GGA-PBEsol predicts that CoCdB2 [Amm2] (at 5 GPa) has a cell volume per atom of 10.3 Å³ per atom. revPBE gives AlAuGa [F-43m, No. 216] a cell volume per atom of 19.3 Å³ per atom. r²SCAN gives TiO₂ (titanium(IV) oxide) [Pca2₁, No. 29] (with the lattice vectors of ZrO₂) a calculated bandgap energy of 2.36 eV. In the lab, unstrained TiO2 (phase not stated) shows a band gap of 3.0 eV (bulk). HSE06 predicts that In₄SSeTe₂ [P3m1, No. 156] (uniaxially strained by -0.5% along [11-20]) (remark: doubtful: the step to a band edge, which was taken from another method's bands, may not hold here) has a calculated bandgap energy of 0.58 eV. GGA-PBE gives YSi2NbO8 [I-4] (-3.6% biaxial strain in the (001) plane) a strain-induced change in total energy of 38.02 meV per atom and an average of the two in-plane principal stresses (tension taken as positive) of -16.80 GPa. GGA-PBE gives AlBa₂Se₆Ta [P4/mmm, No. 123] (at a pressure of 2 GPa) a cell volume per atom of 26.0 Å³ per atom. LDA predicts that MoSSe [P-3m1, No. 164] has a cell volume per atom of 18.1 Å³ per atom. PET-OMat-S (machine-learned potential) gives NaSmNi4Si2 [P-6m2] a G_H of 33.33 GPa, an aggregate Young's modulus Y (VRH) of 86.77 GPa, a C11 of 187.5 GPa, a C12 of 76.77 GPa, a C13 of 29.08 GPa and a C33 of 84.12 GPa.